DFT results

[RPBE-D3//r²SCAN+rVV10] SiMe3(NHSiMe3) adsorbed on fluorinated anatase TiO2(101), with 5.2 terminal F and 5.2 bridging F per nm², coverage 0.86 per nm², intact (remark: not checked against measurements; the gap nearly closes, so it's sensitive to the cell and method): adsorption energy (negative if bound) = -0.77 eV
[ωB97M-V//r²SCAN+rVV10] PH3 on fluorinated α-Al2O3(0001) (5.1 terminal and 5.1 bridging F per nm²), coverage 0.73 per nm², intact (remark: not checked against measurements): adsorption energy (negative if bound) = -0.69 eV
[RPBE-D3//r²SCAN+rVV10] MeOH adsorbed on fluorinated monoclinic ZrO2(001), with 7.5 bridging F per nm², coverage 0.93 per nm², intact (remark: not checked against measurements): adsorption energy (negative if bound) = -1.11 eV
[RPBE//rev-vdW-DF2] Mo((CH3)3CN)2(N(CH3)2)2 adsorbed on Mo(321) precovered with 5.4 CO per nm², 1.67 nm² cell (remark: the same calculation in rev-vdW-DF2 missed its lab check on clean surfaces): adsorption energy (negative if bound) = 1.48 eV
[RPBE//rev-vdW-DF2] ring adsorbate cyclo[CH(SiCl3)CHCHCHCH] on MoSi2(110), tetragonal, Mo/Si-terminated (remark: the same calculation in rev-vdW-DF2 missed its lab check; some starts fell apart, so it may be short-lived): adsorption energy (negative if bound) = -0.31 eV, formation energy (against HCl(g), SiH4(g), CH4(g) and H2(g)) = 4.21 eV
[r²SCAN+rVV10] SF6 adsorbed on bare GaAs(110), coverage 0.74 per nm², intact (remark: this method missed its lab check; at best metastable, as a reacted form is lower in r2SCAN+rVV10): adsorption energy (negative if bound) = -0.28 eV
[ωB97M-V//r²SCAN+rVV10] MeSH adsorbed on Si(111), with one H on each top Si atom, coverage 0.87 per nm², intact (remark: not checked against measurements): adsorption energy (negative if bound) = -0.24 eV
[r²SCAN+rVV10] SiH3(NiPr2) on an a-HfO2 slab with a surface density of 6.7 F per nm², coverage 0.84 per nm², intact (remark: not checked against measurements; one small patch, and a learned potential made the glass; the surface is metastable, as it has a lower form): adsorption energy (negative if bound) = -1.21 eV